- amorphous InGaZnO$_4$ quenched at 3 K/ps, O atom (neighbours Zn at 2.00 Å (which has 4 O), Zn at 2.01 Å (5 O), Zn at 2.07 Å (4 O), In at 2.18 Å (5 O); 2.35 Å from the defect) at interstitial H (charge 0; as H on metal; nearest metals Zn at 1.7 Å, Zn at 1.7 Å, Ga at 2.8 Å, In at 3.1 Å and In at 3.2 Å): HSE06 on r2SCAN geometries (remark: a learned potential made the glass; the structure isn't a minimum in HSE06; this form is never the stable one in HSE06) integrated s spin density within the atom's PAW sphere 0.007 electrons, p-orbital spin population in the atom's PAW sphere 0.162 electrons
- Ga-Zn-O in the amorphous phase (Ga:Zn at. ratio 1:5), Zn atom (neighbours O at 1.93, 1.96, 2.00 and 2.03 Å; nearest metal Zn at 2.91 Å; 5.93 Å from the defect) at an O vacancy holding one H (charge 0; as H on metal; the missing O was bonded to 1 Ga and 2 Zn; nearest metals Ga at 1.6 Å, Zn at 2.1 Å, Zn at 2.9 Å, Zn at 3.1 Å and Zn at 3.5 Å): LAK on r2SCAN geometries (remark: a learned potential made the glass; this form is never the stable one in HSE06) integrated s spin density within the atom's PAW sphere 0.001 electrons, p-orbital spin population in the atom's PAW sphere 0.001 electrons, d-projected spin population within the atomic PAW sphere 0.001 electrons
- amorphous Ga2O3, Ga atom (neighbours O at 1.87, 1.92, 1.92 and 1.92 Å; nearest metal Ga at 2.77 Å; 1.81 Å from the defect) at an O vacancy (charge +1; the missing O was bonded to 3 Ga; nearest metals Ga at 1.5 Å, Ga at 1.8 Å, Ga at 2.3 Å, Ga at 3.2 Å and Ga at 3.3 Å): LAK on r2SCAN geometries (remark: a learned potential made the glass; this form is never the stable one in HSE06) integrated s spin density within the atom's PAW sphere 0.039 electrons, p-orbital spin population in the atom's PAW sphere 0.067 electrons, d-projected spin population within the atomic PAW sphere 0.017 electrons
- amorphous oxide with a metal composition of In:Ga:Zn = 2:1:2, O atom (neighbours Ga at 1.87 Å (which has 4 O), Zn at 2.10 Å (4 O), In at 2.26 Å (5 O), In at 2.30 Å (4 O); 2.08 Å from the defect) at an O vacancy (charge +1; the missing O was bonded to 2 In and 1 Ga; nearest metals In at 1.7 Å, In at 2.1 Å, Ga at 2.1 Å, Ga at 3.2 Å and Zn at 3.4 Å): r²SCAN (remark: a learned potential made the glass; it may ionize in a larger cell; this form is never the stable one in HSE06) integrated s spin density within the atom's PAW sphere 0.007 electrons, p-orbital spin population in the atom's PAW sphere 0.054 electrons
- amorphous oxide with a metal composition of In:Ga:Zn = 1:3:2, In atom (neighbours O at 2.08, 2.11, 2.11, 2.14, 2.26 and 2.27 Å; nearest metal Ga at 3.08 Å; 5.13 Å from the defect) at an O vacancy holding one H (charge 0; as H on metal; the missing O was bonded to 1 In, 1 Ga and 1 Zn; nearest metals Zn at 1.8 Å, Ga at 1.8 Å, In at 2.5 Å, Ga at 3.1 Å and Zn at 3.2 Å): r²SCAN (remark: a learned potential made the glass; this form is never the stable one in HSE06) integrated s spin density within the atom's PAW sphere 0.003 electrons, p-orbital spin population in the atom's PAW sphere 0.002 electrons, d-projected spin population within the atomic PAW sphere 0.002 electrons
- amorphous In-Zn oxide (In:Zn = 5:1), O atom (neighbours Zn at 1.93 Å (which has 4 O), In at 2.08 Å (5 O), In at 2.30 Å (6 O); 2.66 Å from the defect) at an O vacancy (charge +1; the missing O was bonded to 3 In; nearest metals In at 2.0 Å, In at 2.0 Å, In at 2.3 Å, Zn at 3.4 Å and Zn at 3.5 Å): r²SCAN (remark: a learned potential made the glass; it may ionize in a larger cell; this form is never the stable one in HSE06) integrated s spin density within the atom's PAW sphere 0.006 electrons, p-orbital spin population in the atom's PAW sphere 0.052 electrons
- Ga-Zn-O in the amorphous phase (Ga:Zn at. ratio 5:1), Ga atom (neighbours O at 1.82, 1.90 and 1.93 Å; H at 2.03 Å; nearest metal Ga at 2.87 Å; 1.67 Å from the defect) at an O vacancy holding one H (charge 0; as H on metal; the missing O was bonded to 3 Ga; nearest metals Ga at 1.3 Å, Ga at 1.7 Å, Ga at 2.8 Å, Ga at 3.3 Å and Ga at 3.5 Å): r²SCAN (remark: a learned potential made the glass; this form is never the stable one in HSE06) integrated s spin density within the atom's PAW sphere 0.032 electrons, p-orbital spin population in the atom's PAW sphere 0.041 electrons, d-projected spin population within the atomic PAW sphere 0.011 electrons
- amorphous Ga-Zn oxide (Ga:Zn = 1:2), Zn atom (neighbours O at 1.96, 1.96, 2.06 and 2.07 Å; nearest metal Zn at 2.88 Å; 4.1 Å from the defect) at an O vacancy (charge +1; the missing O was bonded to 1 Ga and 3 Zn; nearest metals Ga at 1.9 Å, Zn at 2.2 Å, Zn at 2.3 Å, Zn at 2.5 Å and Zn at 3.5 Å): LAK on r2SCAN geometries (remark: a learned potential made the glass; it may ionize in a larger cell; this form is never the stable one in HSE06) integrated s spin density within the atom's PAW sphere 0.003 electrons, p-orbital spin population in the atom's PAW sphere 0.001 electrons, d-projected spin population within the atomic PAW sphere 0.001 electrons
- In-Zn-O in the amorphous phase (In:Zn at. ratio 1:1), Zn atom (neighbours O at 1.86, 1.93 and 2.12 Å; nearest metal In at 2.89 Å; 1.92 Å from the defect) at an O vacancy (charge +1; the missing O was bonded to 2 In and 2 Zn; nearest metals Zn at 1.9 Å, In at 2.0 Å, In at 2.1 Å, Zn at 2.3 Å and Zn at 3.1 Å): LAK on r2SCAN geometries (remark: a learned potential made the glass; it may ionize in a larger cell; this form is never the stable one in HSE06) integrated s spin density within the atom's PAW sphere 0.025 electrons, p-orbital spin population in the atom's PAW sphere 0.036 electrons, d-projected spin population within the atomic PAW sphere 0.013 electrons